non-polar orthorhombic (Pbcn) HfO2 with Y on 3.12% of the cation sites and P on 3.12% of the cation sites, stress-free, one quasi-random Hf30YPO64 cell
functional: HSE06 on r2SCAN+rVV10 geometries
remark: not checked against measurements
energy relative to the polar Pca21 phase: 7.3 meV per formula unit

t-phase Hf0.5Zr0.5O2 (P42/nmc) with 18.8% Ho (cation-site basis) and 4.69% compensating O vacancies (O-site basis), stress-free, Hf13Zr13Ho6O61 SQS supercell, one configuration
functional: r2SCAN meta-GGA
remark: the same calculation in r2SCAN+rVV10 missed its lab check; the polar phase is strongly distorted; a more distorted form of the stress-free polar phase is lower; the tetragonal cell is distorted, and is tetragonal only on average; nearer to cubic than to tetragonal
energy relative to the polar Pca21 phase: -63.5 meV per formula unit